Computed values

Compound	Symmetry	Functional	Result
AlHf2Sn	#11	r2SCAN	ωp 3.48 eV; rms band velocity at the Fermi level 4.70 ×10⁵ m/s; product of electrical resistivity ρ and carrier mean free path λ 20.0 ×10⁻¹⁶ Ω m²; minimum unscreened plasma frequency 2.78 eV; maximum plasma frequency 4.28 eV; best-axis ρλ 12.9 ×10⁻¹⁶ Ω m²
Ba5Se4S	Immm	r2SCAN+rVV10	bulk elastic modulus 42 GPa
Li2NbF6	P-31m	r2SCAN	bandgap pressure coefficient αP -10.2 meV/GPa; computed ∂Eg/∂(ln V) 0.67 eV; computed volume deformation potential of the minimum direct band gap 0.45 eV; d ln μ/d ln V of the magnetic moment μ 0.03; bulk modulus (K) 65.5 GPa
AgC2K2O6	#12	r2SCAN	second-order elastic constant C11 26.5 GPa; second-order elastic constant C12 20.2 GPa; second-order elastic constant C13 18.2 GPa; second-order elastic constant C22 130 GPa; second-order elastic constant C23 32.2 GPa; second-order elastic constant C33 59.4 GPa
Mg4IrPtSn2	P-6m2	r2SCAN	⟨V_Bader⟩(Mg) 6.6 Å^3; ⟨V_Bader⟩(Ir) 39.3 Å^3; ⟨V_Bader⟩(Pt) 37.0 Å^3; ⟨V_Bader⟩(Sn) 26.0 Å^3
C11H11ClNO5Re	#7	r2SCAN+rVV10	electron density-of-states effective mass 3.2 m_e; NC (300 K) 1.4e+20 cm⁻³; energy offset of the second conduction band from the first 0.13 eV; density of states effective mass of holes 21 m_e; effective density of states at the valence band edge at 300 K 2.5e+21 cm⁻³; ΔE(VB1–VB2) 0.00 eV
Fr2RbTlBr6	Fm-3m	r2SCAN+rVV10	number of electrons in occupied 4p states per Rb atom 6.0; mean energy of the filled rubidium 4p states measured from the valence band edge -8.93 eV; number of electrons in occupied 6s states per Tl atom 1.1; mean energy of the filled thallium 6s states measured from the valence band edge -5.49 eV; number of electrons in occupied 6p states per Tl atom 1.4; number of electrons in occupied 4p states per Br atom 5.5
Ca2NiO6Rh	#12	r2SCAN+U	shear modulus 48.5 GPa; E 131 GPa; Poisson coefficient 0.35; theoretical density 4.99 g/cm^3; bulk modulus (K) 148 GPa; AU 1.5
Mg5Pt4Y9	#123	r2SCAN	nearest-neighbour Y–Pt distance 2.82 Å; shortest Mg–Mg distance 3.17 Å; nearest-neighbour Y–Mg distance 3.28 Å
Be2F8MoRb	#148	r2SCAN with spin–orbit coupling	spin magnetization 0.21 T
F6MnSi	#14	r2SCAN+U shifted to the HSE06 gap	direct-transition absorption onset at α = 1 × 10⁴ cm⁻¹ 7.39 eV; computed absorption onset energy minus bandgap 0.56 eV; direct-transition absorption onset at α = 10 × 10⁴ cm⁻¹ 9.79 eV; optical absorption coefficient for vertical transitions at a wavelength of 589 nm 0.00 per μm; ideal PCE at 0.5 μm absorber thickness (direct transitions only) 0.0 %
La4SiZn3	#123	r2SCAN	E_f -0.4 eV per atom